First-principles data

Calculations on PdCoK₂F₆ in #11 with PBE yield an energy of formation of -2.0 eV per atom. With r2SCAN, we obtain for ZnS2O7 in P21 an energy of formation of -1.4 eV per atom. With r²SCAN+rVV10, we obtain for TaAgTl₂S₄ in #5 an energy of formation of -0.7 eV per atom. Calculations on TlPtTm in #189 with PBE yield an energy of formation of -0.8 eV per atom. With r²SCAN+rVV10, we obtain for LiF·2H₂O in #33 an energy of formation of -1.6 eV per atom. With r2SCAN, we obtain for ordered Mg₀.₅Zn₀.₅Pd in #123 an energy of formation of -0.7 eV per atom. With r2SCAN, we obtain for CuPt₃B in #167 an energy of formation of -0.1 eV per atom. Calculations on VNbO₄ in #109 with HSE06+D3 yield an energy of formation of -2.7 eV per atom. Calculations on BeB₂S₄ in #7 with HSEsol yield an energy of formation of -0.7 eV per atom. Calculations on Au₂Mg in #139 with r2SCAN yield an energy of formation of -0.5 eV per atom. Calculations on OsU in #51 with r2SCAN yield an energy of formation of -0.2 eV per atom. With r²SCAN+U, we obtain for rosiaite-type calcium metaantimonate an energy of formation of -2.2 eV per atom.